First-principles data

| compound | symmetry | case | functional | result |
|---|---|---|---|---|
| monoclinic K12Cu5V6O24 | C2 | temperature: 300 | Boltzmann equation in PET-MAD, on a structure that the potential relaxed and DFT didn't | mode-averaged relative phonon linewidth ⟨Γ/ω⟩ (MLFF + BTE, 300 K) 15.08 % |
| rhombohedral silver chromium diselenide | R3m | temperature: 300 | Boltzmann equation in PET-OMat, on a structure that the potential relaxed and DFT didn't | mode-averaged relative phonon linewidth ⟨Γ/ω⟩ (MLFF + BTE, 300 K) 36.66 % |
| orthorhombic RuZnSn | Fdd2 | temperature: 300 | Boltzmann equation in PET-MAD, on a structure that the potential relaxed and DFT didn't | mode-averaged relative phonon linewidth ⟨Γ/ω⟩ (MLFF + BTE, 300 K) 1.53 %; proportion of lattice thermal conductivity due to interband phonon tunnelling at 300 K (Boltzmann transport, machine-learned interatomic potential) 5.35 %; MLIP-BTE ratio of four-phonon to total scattering for heat-conducting modes at T = 300 K 5.7 %; phonon mean free path at 50% cumulative lattice thermal conductivity at 300 K (BTE, machine-learning potential) 20.2 nm |
| monoclinic nickel(II) dichromate | P2_1 | temperature: 300 | Boltzmann equation in PET-OMat, on a structure that the potential relaxed and DFT didn't | mode-averaged relative phonon linewidth ⟨Γ/ω⟩ (MLFF + BTE, 300 K) 5.13 %; proportion of lattice thermal conductivity due to interband phonon tunnelling at 300 K (Boltzmann transport, machine-learned interatomic potential) 30.95 %; MLIP-BTE ratio of four-phonon to total scattering for heat-conducting modes at T = 300 K 34.0 %; phonon mean free path at 50% cumulative lattice thermal conductivity at 300 K (BTE, machine-learning potential) 7.5 nm |
| tetragonal TlAlGe2O6 | I4_1/a | temperature: 300 | Boltzmann equation in PET-MAD, on a structure that the potential relaxed and DFT didn't | mode-averaged relative phonon linewidth ⟨Γ/ω⟩ (MLFF + BTE, 300 K) 8.61 % |
| rhombohedral Pb8MnSi6O21 | R-3c | temperature: 300 | Boltzmann equation in PET-OMat, on a structure that the potential relaxed and DFT didn't | mode-averaged relative phonon linewidth ⟨Γ/ω⟩ (MLFF + BTE, 300 K) 12.00 % |
| CsGaSCl2 | Pnma | temperature: 300 | Boltzmann equation in PET-MAD, on a structure that the potential relaxed and DFT didn't | mode-averaged relative phonon linewidth ⟨Γ/ω⟩ (MLFF + BTE, 300 K) 9.02 % |
| FeAlBP3O12 | P63 | temperature: 300 | Boltzmann equation in PET-OMat, on a structure that the potential relaxed and DFT didn't | mode-averaged relative phonon linewidth ⟨Γ/ω⟩ (MLFF + BTE, 300 K) 1.80 %; proportion of lattice thermal conductivity due to interband phonon tunnelling at 300 K (Boltzmann transport, machine-learned interatomic potential) 11.66 %; MLIP-BTE ratio of four-phonon to total scattering for heat-conducting modes at T = 300 K 14.4 %; phonon mean free path at 50% cumulative lattice thermal conductivity at 300 K (BTE, machine-learning potential) 36.8 nm |
| orthorhombic Rb4CuCdSnSb | Pmma | temperature: 300 | Boltzmann equation in PET-MAD, on a structure that the potential relaxed and DFT didn't | mode-averaged relative phonon linewidth ⟨Γ/ω⟩ (MLFF + BTE, 300 K) 5.98 % |
| orthorhombic Cs4Mg3Cl10 | Cmce | temperature: 300 | Boltzmann equation in PET-MAD, on a structure that the potential relaxed and DFT didn't | mode-averaged relative phonon linewidth ⟨Γ/ω⟩ (MLFF + BTE, 300 K) 8.50 % |
| K5InSe4 | Pbca | temperature: 300 | Boltzmann equation in PET-MAD, on a structure that the potential relaxed and DFT didn't | mode-averaged relative phonon linewidth ⟨Γ/ω⟩ (MLFF + BTE, 300 K) 8.68 % |
| monoclinic Rb2HgGeTe2Se2 | C2/c | temperature: 300 | Boltzmann equation in PET-MAD, on a structure that the potential relaxed and DFT didn't | mode-averaged relative phonon linewidth ⟨Γ/ω⟩ (MLFF + BTE, 300 K) 14.80 % |